Task: estimate the r2SCAN+rVV10 result for Cs<sub>3</sub>Ge<sub>8</sub>Ni<sub>8</sub>Sr<sub>2</sub> (#123).
Answer: E<sub>f</sub> -0.25 eV per atom

Task: estimate the r2SCAN+rVV10 result for SeSn<sub>2</sub>Te (#14).
Answer: E<sub>f</sub> -0.37 eV per atom

Q: What does DFT (r2SCAN) give for GeMg<sub>63</sub>N<sub>48</sub>Zn<sub>8</sub> (#143)?
A: The E<sub>f</sub> is -0.77 eV per atom.

Task: estimate the DFT (r2SCAN) result for the holmium nickel silicide HoNi5Si3 (Pnma).
Answer: E<sub>f</sub> -0.72 eV per atom

Q: What does DFT (r2SCAN) give for Al<sub>6</sub>Co<sub>3</sub>ScSi<sub>2</sub> (#191)?
A: The E<sub>f</sub> is -0.21 eV per atom.

Q: What does DFT (r2SCAN) give for the samarium magnesium germanide Sm2MgGe2 (P4/mbm)?
A: The E<sub>f</sub> is -0.88 eV per atom.

Task: estimate the DFT (r2SCAN) result for HfZrO4 (I-4m2).
Answer: E<sub>f</sub> -3.73 eV per atom

Q: What does r2SCAN+U give for Cr<sub>7</sub>MnO<sub>48</sub>Sr<sub>16</sub>W<sub>8</sub> (#87)?
A: The E<sub>f</sub> is -2.78 eV per atom.

Q: What does DFT (r2SCAN) give for Sr2GaTaO6 (I4/m)?
A: The E<sub>f</sub> is -3.05 eV per atom.

Q: What does DFT (r2SCAN) give for K2CuVS4 (Fddd)?
A: The E<sub>f</sub> is -1.18 eV per atom.

Q: What does r2SCANh give for BiNb<sub>7</sub>O<sub>40</sub>Ta<sub>8</sub> (#8)?
A: The E<sub>f</sub> is -2.77 eV per atom.

Task: estimate the r2SCAN+U result for O<sub>9</sub>ScV<sub>3</sub> (#2).
Answer: E<sub>f</sub> -2.62 eV per atom

Task: estimate the hybrid DFT (HSE06) result for Ba2AcAlO5 (I4/mcm).
Answer: E<sub>f</sub> -2.98 eV per atom

Q: What does DFT (r2SCAN) give for Au<sub>2</sub>BaSn<sub>2</sub> (#129)?
A: The E<sub>f</sub> is -0.64 eV per atom.

Q: What does DFT (r2SCAN) give for CuNNi<sub>5</sub>Zn<sub>2</sub> (#123)?
A: The E<sub>f</sub> is -0.17 eV per atom.

Q: What does r2SCAN+rVV10 give for Au<sub>4</sub>BaK<sub>2</sub> (#166)?
A: The E<sub>f</sub> is -0.45 eV per atom.